Calculated properties

| Compound | Space group | Case | Functional | Result |
|---|---|---|---|---|
| pyrite-type ruthenium disulphide | #205 | - | hybrid DFT (HSE06) | Nv*K* for holes (HSE06) 7.8; mh* in the lightest direction (HSE06) 2.34 m₀; HSE06-calculated hole mass mh along the highest-mass direction 2.34 m₀; minimum vertical separation between the two highest valence bands near the VBM (HSE06) 0.00 eV; assured Nv*K* for holes (HSE06) 4.6; assured valence-band density of states effective mass at the HSE06 level 6.38 m₀ |
| AuAlS2 | P63/mmc | (21-30) surface | r2SCAN+rVV10 | surface energy per unit area 0.7 J/m^2 |
| FePd6 | C2/m | (111) surface | DFT (r2SCAN) | H adsorption energy (r2SCAN) -0.59 eV; r2SCAN Ead(CO) -1.343 eV; difference in adsorption energy (H minus CO) at the r2SCAN level 0.75 eV |
| Sc2In4O9 | #165 | - | hybrid DFT (HSE06) | theoretical Eg^dir 4.19 eV; bandgap calculated with spin–orbit coupling (SOC) 4.06 eV |
| Fe7Co2 | #164 | - | OFR2 | maximum local magnetic moment 2.70 μB; magnetisation μ0M 2.44 T; magnitude of the spin polarisation of the Fermi-level density of states 12 %; energy of the lowest non-ferromagnetic order relative to the ferromagnetic state 100 meV per magnetic atom |
| Lu16O15Se8S | #8 | - | r2SCANh | formation energy -3.3 eV/atom |
| CoGa6Ge2 | P-62m | - | DFT (r2SCAN) | formation energy 0.1 eV/atom |
| BeAl2SiN4 | #7 | - | DFT (r2SCAN) | mass per unit volume 3.27 g cm⁻³; ΔE vs. competing phases 19 meV per atom; cohesive energy Ec 5.85 eV/atom |
| lead hafnium oxide (PbHfO3) | #148 | - | r2SCAN+rVV10 | magnetic moment 0.0 μB/atom |
| Gd3Al | Pm-3m | - | DFT (r2SCAN) | mass per unit volume 7.44 g cm⁻³; ΔE vs. competing phases 39 meV per atom; cohesive energy Ec 4.13 eV/atom; density of states at the Fermi energy 0.67 per eV per atom |
| Ba3SrHfO6 | R-3c | - | HSEsol | theoretical Eg^dir 5.01 eV; bandgap calculated with spin–orbit coupling (SOC) 4.90 eV; mass per unit volume 6.84 g cm⁻³; ΔE vs. competing phases 29 meV per atom |
| ordered SiTe0.875Se0.125 | #160 | - | r2SCAN+rVV10 | shear modulus 37 GPa; modulus of elasticity 85 GPa |